DFT results

formula & case & functional & Bader atomic charge of the Co atom taking part in the reaction, at the transition state [e] & Bader atomic charge of the Mo atom taking part in the reaction, at the transition state [e] & Bader atomic charge of the C atom taking part in the reaction, at the transition state [e] \\
\hline
1 ML H(fcc)/Co(0001) & reaction Mo(CO)6 → Mo(CO)5* + CO*, cell footprint 0.84 nm² & r²SCAN+rVV10 & 0.48 & 1.43 & 0.83 \\